[PBEsol on HSE06 geometries] α-Al2O3 in R-3c, No. 167, vacancy–lanthanum defect pair (v_{O}–La_{Al}), charge +1, spin 1/2, about C1 symmetry, nucleus: O with 4 Al at 1.87 to 1.98 Å, 3.3 Å from the atom with the most spin: a_iso(¹⁷O) = -38.8 MHz, axial component of the ¹⁷O hyperfine tensor, (A∥ − A_iso)/2 = -6.22 MHz, eQV_zz/h at the ¹⁷O nucleus = 1.99 MHz, Voronoi atomic spin population ρ = 0.058 electrons
[HSE06] monoclinic ZrO2 in P2_1/c, No. 14, nitrogen–lanthanum defect pair (N_{O}–La_{Zr}), charge -1, spin 1/2, on the O site with 4 Zr at a mean 2.21 Å, about C1 symmetry, nucleus: O with 3 Zr at 2.05 to 2.13 Å, 2.83 Å from the atom with the most spin (remark: this charge is never the stable one): a_iso(¹⁷O) = -3.86 MHz, axial component of the ¹⁷O hyperfine tensor, (A∥ − A_iso)/2 = -2.44 MHz, eQV_zz/h at the ¹⁷O nucleus = -0.62 MHz, quadrupole asymmetry parameter = 0.54, Voronoi atomic spin population ρ = 0.013 electrons, s contribution to the site's PAW-sphere spin magnetisation = 0.001 electrons
[r2SCAN on HSE06 geometries] monoclinic HfO2 in P2_1/c, No. 14, yttrium–silicon defect pair (Y_{Hf}–Si_{Hf}), charge 0, spin 1/2, about C1 symmetry, nucleus: O with 3 Hf at 2.05 to 2.13 Å, 2.72 Å from the atom with the most spin (remark: a lower, rearranged state exists; in a test radical the isotropic part was over 25% off the all-electron value): a_iso(¹⁷O) = -4.70 MHz, axial component of the ¹⁷O hyperfine tensor, (A∥ − A_iso)/2 = -3.49 MHz
[DD-PBE0 on HSE06 geometries] ordered Hf0.5Zr0.5O2 in Pc, No. 7, hydrogen–titanium defect pair (H_{i}–Ti_{Hf}), polar orthorhombic phase, Hf and Zr in alternate (001) planes, charge -2, spin 1/2, about C1 symmetry, nucleus: O with 2 Zr at 2.10 to 2.22 Å, 1 Ti at 2.14 Å and 1 Hf at 2.25 Å, 2.14 Å from the atom with the most spin: a_iso(¹⁷O) = 2.43 MHz, axial component of the ¹⁷O hyperfine tensor, (A∥ − A_iso)/2 = -1.20 MHz, eQV_zz/h at the ¹⁷O nucleus = -1.62 MHz, Voronoi atomic spin population ρ = 0.006 electrons